Calculated properties

* MoO2Cl2 on the chlorinated monoclinic HfO2 (-111) surface (Cl: 2.3 terminal, 6.9 bridging per nm²), adsorbed without dissociation, 0.76/nm²: r2SCAN+rVV10 (remark: not checked against measurements) adsorption energy (negative if bound) -0.48 eV
* a-Si3N4 with 4.3 NH2/nm² and 4.3 NH/nm², reaction N-H* + AlHMe2 → N-AlMe2* + H2 (AlHMe2 = hydridodimethylaluminium), slab cell with a surface area of 1.16 nm²: rev-vdW-DF2//r2SCAN+rVV10 (remark: r2SCAN+rVV10 missed its lab check on barriers; a higher saddle may lie on the way; its edge-sharing tetrahedra may be unusually reactive; one patch of a glass that a learned potential made; the slab has a lower form) activation barrier (from the adsorbed state) 0.69 eV, transition-state energy (relative to the separated reactants) -1.01 eV
* InGaZnO4 in the amorphous state, In atom (neighbours O at 2.04, 2.17, 2.18, 2.25, 2.32 and 2.56 Å; nearest metal Zn at 3.12 Å; 5.46 Å from the defect) at an O vacancy (charge +1; the missing O was bonded to 1 Ga and 2 Zn; nearest metals Ga at 1.7 Å, Zn at 2.1 Å, Zn at 2.4 Å, Ga at 3.2 Å and Ga at 3.4 Å): LAK on r2SCAN geometries (remark: a learned potential made the glass; it may ionize in a larger cell; this form is never the stable one in HSE06) net s spin on the atom (in its PAW sphere) 0.002 electrons, net p spin on the atom (in its PAW sphere) 0.001 electrons, net d spin on the atom (in its PAW sphere) 0.000 electrons
* organosilicate glass (SiCOH) with CH3/Si = 2/3 (Si27C18O45H54 model), reaction Si-CH3 + CH3OH → Si-OCH3 + CH4 of one molecule with one Si-CH3 bond, product geometry, one site chosen for a low TS energy (before reaction: bond length 1.83 Å, Si under attack bound to 3 O and 1 C, departing C bound to 3 H and 1 Si at 111°, 111° and 111° from the bond): r2SCAN+rVV10 (remark: the glass is a bond-switching model) Bader charge of the attacked Si 3.26 e, Bader charge of the molecule's O -1.39 e
* SiO2 on Si(001) (model 3), Si atom (bonded to 4 O at 1.60 to 1.65 Å; 4.8 Å from the defect's centre; 3.0 Å into the amorphous SiO2 from the interface) at interstitial H (charge +1; 4.8 Å into the amorphous SiO2 from the interface) in a stack: HSE06 (remark: one small model of the interface) intrinsic-atomic-orbital (IAO) charge of Si (ground state) 1.84 e
* Ru(0001), with a quarter layer of O in hcp hollows (2×2), C atom (bonded to 3 H and C; one of 3 alike) of intact adsorbed AlEt3, coverage 0.99 per nm²: r2SCAN ΔSCF on r2SCAN+rVV10 geometries (remark: its lab check passed, but had no case like this) core-level C 1s binding energy (from the Fermi level, calibrated to one measured line) 283.87 eV
* pristine W(110), reaction [O]* + HfCp(NMe2)3 → NMe2* + [O]Hf(C5H5)(NMe2)2 (HfCp(NMe2)3 = (cyclopentadienyl)tris(dimethylamido)hafnium) at a full inhibitor layer of butanoic acid (bound by nPrCOOH → C4H7O* + O* + ½ H2; 4.0 per nm²), lateral cell area 1.48 nm², under 10 Pa of gas: transition-state theory on optB88-vdW//r2SCAN+rVV10 (remark: not checked against measurements; from a constrained structure, not a true saddle; the final products' energy is unknown; with estimated vibrations) log10 of the net rate per site in s⁻¹, ignoring competing reactions (150 °C) -40.8, log10 of the net rate per site in s⁻¹, ignoring competing reactions (250 °C) -34.2, log10 of the net rate per site in s⁻¹, ignoring competing reactions (350 °C) -29.9
* the aqueous conversion of [Mg(H3SiO4)(H2O)5]⁺ (octahedral, singlet, ligand bound by 1 O, protonated at O ×3) to [Mg(H3SiO4)(H2O)4]⁺ (trigonal bipyramidal, singlet, ligand bound by 1 O, protonated at O ×3), balanced by liquid water; ligand, in any protonation state: silicate: LC-ωPBE-D3(BJ)/SMD//B3LYP-D4 with no outer waters (remark: not checked against measurements) standard Gibbs energy change at 25 °C 0.2 kJ/mol
* the gas-phase reaction ZnMe(OiPr) → ZnMe(OH) + propene: ωB97M-V//PBE0-D3(BJ) (remark: not checked against measurements) reaction enthalpy at 298 K 54.4 kJ/mol, Gibbs energy of reaction at 298 K and 1 bar 2 kJ/mol, Gibbs energy of reaction at 500 K and 1 bar -36 kJ/mol, Gibbs energy of reaction at 700 K and 1 bar -73 kJ/mol
* α-quartz silicon dioxide, complex of a carbon-on-oxygen substitution and a boron-on-silicon substitution (CO–BSi), charge 0, C1 symmetry, local vibrational mode: the 2nd highest of 3, shared by the defect's C and B: r2SCAN (remark: its lab check passed, but had no case like this) isotope shift of the harmonic wavenumber (¹⁰B in place of ¹¹B at the defect's B) 32.5 cm-1, isotope shift of the harmonic wavenumber (¹³C in place of ¹²C at the defect's C) -5.8 cm-1, isotope shift of the harmonic wavenumber (¹⁸O in place of ¹⁶O at an O 1.36 Å from the defect's B) -20.1 cm-1
* amorphous Al2O3 film surface with an areal OH density of 7.2/nm², reaction O-H* + Hf(NO3)4 → O-Hf(NO3)3* + HNO3, slab cell with a surface area of 1.11 nm²: HSE06-D3(BJ)//r2SCAN+rVV10 (remark: not checked against measurements; one patch of a glass that a learned potential made; other bonds change too; the slab has a lower form) reaction energy (from the separated reactants to the adsorbed products) -1.34 eV, reaction energy (from the separated reactants to the separated products) -0.79 eV, desorption energy of the gaseous product 0.55 eV
* bilayer of MoSSe (S-Mo-Se from the bottom) sliding from AbA BaB to AbA CbC stacking, stacking order: bottom → top, anions: uppercase: r2SCAN+rVV10 (remark: not checked against measurements) sliding barrier (out of AbA CbC stacking) 5.13 meV per unit cell, peak interlayer shear stress (out of AbA BaB stacking) 545 MPa
* MgAlSi in Pnma: PBEsol + Boltzmann transport (remark: the same calculation in r2SCAN missed its lab check) phonon-limited resistivity at 673 K (along a) 69.3 μΩ cm, phonon-limited resistivity at 673 K (along b) 18.2 μΩ cm, phonon-limited resistivity at 673 K (along c) 24.1 μΩ cm, phonon-limited resistivity at 673 K (averaged over directions) 27.1 μΩ cm
* gaseous AlF3(thf), name: trifluoro(tetrahydrofuran)aluminium: ωB97M-V without VV10//ωB97X-D3(BJ) (remark: not checked against measurements) mean static electronic polarizability 10.4 Å³
* hexagonal lanthanum(III) oxide, palladium-on-lanthanum substitution (PdLa): DD-RSH-CAM (remark: a charge may not be stable) zero phonon line (hole capture at charge -2) 3.82 eV, relaxation energy (hole capture at charge -2) 2.20 eV, mean phonon energy (hole capture at charge -2) 38 meV, lower bound on the Huang Rhys factor (hole capture at charge -2) 57.2, classical barrier to nonradiative capture (hole capture at charge -2) 0.30 eV, emission peak if radiative (hole capture at charge -2) 1.62 eV
* missing O atom with N added, near the boundary of amorphous HfO2 on amorphous InGaZn4O7, at a depth of 0.6 Å in amorphous InGaZn4O7 from interface 1: HISS (remark: one site in one model; a metastable level in HSE06; the same calculation in HSE06 missed its lab check) transition level above valence band of amorphous InGaZn4O7 (+1/0) 2.15 eV, transition level above valence band of amorphous InGaZn4O7 (0/-1) 2.26 eV
* BN in F-43m, slip by 1/6[11-2] on (111), in the glide set, with 2×10²⁰ free holes per cm³: r2SCAN slip vector length 1.474 Å
* Mg and Ti co-doped wurtzite AlN (12.5% and 12.5% of cation sites, respectively), zero stress, one Al36Mg6Ti6N48 special quasirandom structure (SQS), single-domain: r2SCAN (remark: not checked against measurements) piezoelectric constant e33 1.88 C/m², piezoelectric constant e31 -0.59 C/m², piezoelectric constant e15 -0.22 C/m², piezoelectric constant e31,f of a clamped film -1.38 C/m²
* bare CoSi2(111), ending in a Si-Co-Si trilayer, surface Co atom (bonded to 7 Si, and to Br of the adsorbate; 0.5 Å below the adsorbate-free surface's top heavy atom) beside reacted HBr (split into Br (on Co and Si) and H (on Co)), coverage 0.91 per nm²: r2SCAN+rVV10 (remark: other products may be lower) shortest bond length Co-Si 2.30 Å, longest bond length Co-Si 2.37 Å, bond length Co-Br (to the adsorbate) 2.52 Å
* reaction Cu(Me-amd)* + H* → Cu* + HMe-amd* on Al-terminated θ-CuAl2(001), HMe-amd: N,N'-dimethylacetamidine, Me-amd: N,N'-dimethylacetamidinate: rev-vdW-DF2 (remark: this method puts whole depositions too far uphill; the surface itself rearranges) reaction energy (each species adsorbed separately) -0.16 eV
* O interstitial in an Pt(111)-electroded amorphous SiO2 stack, d = 1.0 Å from the electrode's outermost plane, interface 2, 9.9×10¹³ cm^-2: LAK (remark: one site in one model; run without spin; not checked against measurements) formation energy at the electrode's Fermi level (against O2 molecules) -1.14 eV
* silicon (100) surface in the 2×1 reconstruction with one chlorine atom bonded to each dimer atom, O atom (bonded to Ru, and to Si of the surface; one of 2 alike) of intact adsorbed RuO4, coverage 0.85 × 10¹⁴ cm⁻²: HSE06 ΔSCF on r2SCAN+rVV10 geometries (remark: its lab check passed, but had no case like this; at best metastable, as a reacted form is lower; a bond of the surface opens; less sure, as electrons probably drifted into a level that the hole pulls down) core-level O 1s binding energy (from the vacuum level of the adsorbate-free surface, calibrated to one measured line) 536.43 eV
* B-substituted GaN in the layered hexagonal phase, kept flat, with B at 4.17% cation-site occupancy, unstressed, disorder represented by a single Ga46B2N48 quasirandom cell: r2SCAN+rVV10 volume per cation site 22.17 Å³, c/a ratio 1.489
* gaseous Zr(OMe), name: methoxozirconium: ωB97M-V//ωB97X-D3(BJ) ground-state spin multiplicity 2